Simulation summary

* stack of α-In2Se3-type In2S3 (fourfold side up), α-In2Se3-type In2S3 (fourfold side down) and α-In2Se3-type In2S3 (fourfold side up) (bottom to top) in AcBbA BcCaB CbAaC stacking, sites lettered from the bottom, anions in capitals: optB86b-vdW (remark: not checked against measurements) unit-cell parameter frozen at the single-layer value 3.882 Å, interlayer binding energy per interface 19.42 meV/Å^2, electrostatic potential difference (vacuum above minus vacuum below) 1469.5 mV, 2D sheet polarization normal to the plane (positive toward the top) 13.011 pC/m
* stack of MoSe2, MoSe2 and WSe2 (bottom to top) in AbA CaC BcB stacking, sites lettered from the bottom, anions in capitals, strained to a common lattice: LDA (remark: not checked against measurements) lattice constant 3.247 Å, electrostatic potential difference (vacuum above minus vacuum below) 182.7 mV, 2D sheet polarization normal to the plane (positive toward the top) 1.618 pC/m
* 5-layer stack of WS2 in AbA BcB CaC AbA BaB stacking, sites lettered from the bottom, anions in capitals: rev-vdW-DF2 (remark: not checked against measurements) unit-cell parameter frozen at the single-layer value 3.170 Å, interlayer binding energy per interface 22.63 meV/Å^2, electrostatic potential difference (vacuum above minus vacuum below) -183.4 mV, 2D sheet polarization normal to the plane (positive toward the top) -1.624 pC/m
* bilayer of WSSe (Se-W-S from the bottom) on MoSSe (S-Mo-Se from the bottom) sliding from AbA BaB to AbA CbC stacking, sites lettered from the bottom, anions in capitals, strained to a common lattice: rev-vdW-DF2 (remark: not checked against measurements) lattice constant 3.231 Å, change in the electrostatic potential step (top vacuum minus bottom vacuum) -4.2 mV, 2D ferroelectric polarization (half the magnitude of the out-of-plane dipole change per area on switching) 0.019 pC/m
* an α-In2Se3-type monolayer of In2Se3, at +2% biaxial strain, relaxed from a polar start, fourfold metal below and sixfold above: LDA (remark: not checked against measurements) lattice constant 4.064 Å, height difference h between the uppermost and lowermost atomic planes 6.59 Å, height of the middle anion above the metals' mean 0.442 Å, 2D sheet polarization normal to the plane (positive toward the top) -10.92 pC/m, ΔV (vacuum above minus vacuum below) -1.233 V, mean in-plane 2D stress (positive if tensile) 1.85 N/m
* bilayer of WSSe (S-W-Se from the bottom) on WSe2 sliding from AbA BaB to AbA CbC stacking, sites lettered from the bottom, anions in capitals, strained to a common lattice: rev-vdW-DF2 (remark: not checked against measurements) lattice constant 3.265 Å, change in the electrostatic potential step (top vacuum minus bottom vacuum) -14.7 mV, 2D ferroelectric polarization (half the magnitude of the out-of-plane dipole change per area on switching) 0.065 pC/m
* a 5-layer stack of WSe2 in AbA CaC AbA BcB CaC stacking, sites lettered from the bottom, anions in capitals: rev-vdW-DF2 (remark: not checked against measurements) unit-cell parameter frozen at the single-layer value 3.299 Å, interlayer binding energy per interface 22.47 meV/Å^2, electrostatic potential difference (vacuum above minus vacuum below) -106.6 mV, 2D sheet polarization normal to the plane (positive toward the top) -0.944 pC/m
* a 4-layer stack of MoSe2 in AbA CaC AcA CaC stacking, sites lettered from the bottom, anions in capitals: rev-vdW-DF2 (remark: not checked against measurements) unit-cell parameter frozen at the single-layer value 3.294 Å, interlayer binding energy per interface 22.86 meV/Å^2, electrostatic potential difference (vacuum above minus vacuum below) 54.7 mV, 2D sheet polarization normal to the plane (positive toward the top) 0.484 pC/m
* R-stacked bilayer BN switching from Ab Bc to Ab Ca stacking by interlayer sliding, under a vertical pressure of 2 GPa, sites lettered from the bottom, anions in capitals: LDA (remark: not checked against measurements) unit-cell parameter frozen at the single-layer value 2.489 Å, change in the electrostatic potential step (top vacuum minus bottom vacuum) -441.2 mV, 2D ferroelectric polarization (half the magnitude of the out-of-plane dipole change per area on switching) 1.953 pC/m, sliding energy barrier 7.58 meV per unit cell, area-normalised energy barrier to interlayer sliding 1.412 meV/Å^2, peak shear stress between the layers 489 MPa
* parallel-stacked bilayer GaSe switched from AbbA BccB to AbbA CaaC by interlayer sliding, sites lettered from the bottom, anions in capitals: rev-vdW-DF2 (remark: not checked against measurements) unit-cell parameter frozen at the single-layer value 3.783 Å, change in the electrostatic potential step (top vacuum minus bottom vacuum) 49.8 mV, 2D ferroelectric polarization (half the magnitude of the out-of-plane dipole change per area on switching) 0.220 pC/m, monolayer 2D elastic constant C11 72.4 N/m, monolayer 2D elastic constant C12 16.2 N/m
* parallel bilayer of GaSe-type AlTe on InSe sliding from AbbA BccB to AbbA CaaC stacking, sites lettered from the bottom, anions in capitals, strained to a common lattice: rev-vdW-DF2 (remark: not checked against measurements) lattice constant 4.062 Å, change in the electrostatic potential step (top vacuum minus bottom vacuum) 35.9 mV, 2D ferroelectric polarization (half the magnitude of the out-of-plane dipole change per area on switching) 0.159 pC/m
* 4-layer stack of InSe in AbbA CaaC AbbA BaaB stacking, sites lettered from the bottom, anions in capitals: r2SCAN+rVV10 unit-cell parameter frozen at the single-layer value 4.005 Å
* an antiparallel bilayer of PtS2 on HfS2 sliding from AbC AcB to AbC BaC stacking, sites lettered from the bottom, anions in capitals, strained to a common lattice: optB86b-vdW (remark: not checked against measurements) lattice constant 3.576 Å, change in the electrostatic potential step (top vacuum minus bottom vacuum) -138.2 mV, 2D ferroelectric polarization (half the magnitude of the out-of-plane dipole change per area on switching) 0.612 pC/m
* 3-layer MoS$_2$ structure ordered AbA, CaC, AcA from bottom to top, sites lettered from the bottom, anions in capitals: optB86b-vdW (remark: not checked against measurements) unit-cell parameter frozen at the single-layer value 3.161 Å, interlayer binding energy per interface 25.23 meV/Å^2, electrostatic potential difference (vacuum above minus vacuum below) 59.1 mV, 2D sheet polarization normal to the plane (positive toward the top) 0.523 pC/m
* 3-layer stack of MoSi2N4 in AbBcBbA BaAcAaB AbBcBbA stacking, sites lettered from the bottom, anions in capitals: optB86b-vdW (remark: not checked against measurements) unit-cell parameter frozen at the single-layer value 2.903 Å, interlayer binding energy per interface 29.38 meV/Å^2, electrostatic potential difference (vacuum above minus vacuum below) 0.0 mV, 2D sheet polarization normal to the plane (positive toward the top) 0.000 pC/m
* antiparallel SnSe$_2$ bilayer undergoing an interlayer translation from the AbC AcB to the AbC BaC registry, at -4% biaxial strain, sites lettered from the bottom, anions in capitals: LDA (remark: not checked against measurements) lattice parameter fixed to that of the isolated monolayer at the same strain 3.620 Å, change in the electrostatic potential step (top vacuum minus bottom vacuum) -38.5 mV, 2D ferroelectric polarization (half the magnitude of the out-of-plane dipole change per area on switching) 0.171 pC/m, sliding energy barrier 21.51 meV per unit cell, area-normalised energy barrier to interlayer sliding 1.895 meV/Å^2, peak shear stress between the layers 463 MPa
* antiparallel PtS$_2$ bilayer undergoing an interlayer translation from the AbC AcB to the AbC BaC registry, under a vertical pressure of 1 GPa, sites lettered from the bottom, anions in capitals: optB86b-vdW (remark: not checked against measurements) unit-cell parameter frozen at the single-layer value 3.544 Å, change in the electrostatic potential step (top vacuum minus bottom vacuum) -242.6 mV, 2D ferroelectric polarization (half the magnitude of the out-of-plane dipole change per area on switching) 1.074 pC/m, monolayer 2D elastic constant C11 86.7 N/m, monolayer 2D elastic constant C12 24.2 N/m
* stack of MoS2, MoS2 and WS2 (bottom to top) in AbA BaB CbC stacking, sites lettered from the bottom, anions in capitals, strained to a common lattice: optB86b-vdW (remark: not checked against measurements) lattice constant 3.164 Å, interlayer binding energy per interface 25.24 meV/Å^2, electrostatic potential difference (vacuum above minus vacuum below) 93.2 mV, 2D sheet polarization normal to the plane (positive toward the top) 0.825 pC/m
* stack of α-In2Se3-type Ga2Se3 (fourfold side up), α-In2Se3-type Ga2Se3 (fourfold side down) and α-In2Se3-type Ga2Se3 (fourfold side up) (bottom to top) in AcBbA BcCaB CbAaC stacking, sites lettered from the bottom, anions in capitals: optB86b-vdW (remark: not checked against measurements) unit-cell parameter frozen at the single-layer value 3.800 Å, interlayer binding energy per interface 19.72 meV/Å^2, electrostatic potential difference (vacuum above minus vacuum below) 1148.4 mV, 2D sheet polarization normal to the plane (positive toward the top) 10.168 pC/m
* a bilayer of WSSe (Se-W-S from the bottom) on MoSe2 sliding from AbA BaB to AbA CbC stacking, sites lettered from the bottom, anions in capitals, strained to a common lattice: r2SCAN+rVV10 (remark: not checked against measurements) lattice constant 3.267 Å, biaxial strain in the MoSe$_2$ layer -1.07 %, biaxial strain of the WSSe (Se-W-S from the bottom) layer 0.93 %, magnitude of the electrostatic potential step across a lone WSSe layer on this lattice 0.707 V, change in the electrostatic potential step (top vacuum minus bottom vacuum) 4.1 mV, 2D ferroelectric polarization (half the magnitude of the out-of-plane dipole change per area on switching) 0.018 pC/m
* antiparallel bilayer of boron phosphide on WS2 sliding from AbA Ba to AbA Cb stacking, sites lettered from the bottom, anions in capitals, strained to a common lattice: r2SCAN+rVV10 (remark: not checked against measurements) lattice constant 3.186 Å, biaxial strain in the WS$_2$ layer 0.40 %, biaxial strain of the boron phosphide layer -0.40 %, change in the electrostatic potential step (top vacuum minus bottom vacuum) 121.2 mV, 2D ferroelectric polarization (half the magnitude of the out-of-plane dipole change per area on switching) 0.536 pC/m, interlayer binding energy (in AbA Cb stacking) 19.94 meV/Å²
* a parallel bilayer of PtSe2 on ZrS2 sliding from AbC AbC to AbC BcA stacking, sites lettered from the bottom, anions in capitals, strained to a common lattice: LDA (remark: not checked against measurements) lattice constant 3.643 Å, change in the electrostatic potential step (top vacuum minus bottom vacuum) 105.8 mV, 2D ferroelectric polarization (half the magnitude of the out-of-plane dipole change per area on switching) 0.469 pC/m, sliding barrier (out of AbC AbC stacking) 41.78 meV per unit cell, sliding barrier per area (out of AbC AbC stacking) 3.636 meV/Å², sliding barrier (out of AbC BcA stacking) 4.90 meV per unit cell
* antiparallel HfSe$_2$ bilayer undergoing an interlayer translation from the AbC AcB to the AbC BaC registry, under a vertical pressure of 4 GPa, sites lettered from the bottom, anions in capitals: r2SCAN+rVV10 (remark: not checked against measurements) unit-cell parameter frozen at the single-layer value 3.748 Å, change in the electrostatic potential step (top vacuum minus bottom vacuum) -166.9 mV, 2D ferroelectric polarization (half the magnitude of the out-of-plane dipole change per area on switching) 0.739 pC/m, sliding energy barrier 36.99 meV per unit cell, area-normalised energy barrier to interlayer sliding 3.040 meV/Å^2, peak shear stress between the layers 701 MPa
* bilayer of H-WSTe (Te-W-S from the bottom) on WSe2 sliding from AbA BcB to AbA CaC stacking, sites lettered from the bottom, anions in capitals, strained to a common lattice: optB86b-vdW (remark: not checked against measurements) lattice constant 3.320 Å, change in the electrostatic potential step (top vacuum minus bottom vacuum) 71.1 mV, 2D ferroelectric polarization (half the magnitude of the out-of-plane dipole change per area on switching) 0.315 pC/m